First-principles data

GGA-PBEsol gives Pb_Nb (site 1 of 2) in Ta2Nb4CN2 in C2 (8.33% Pb doping) a mean density of states in a window of roughly ±0.4 eV centred on EF of 0.427 states/eV per atom.
GGA-PBEsol predicts that Pb_Al in AlB2 (aluminium diboride) in P6/mmm (1 in every 18 substituted) has a mean density of states in a window of roughly ±0.4 eV centred on EF of 0.117 states/eV per atom.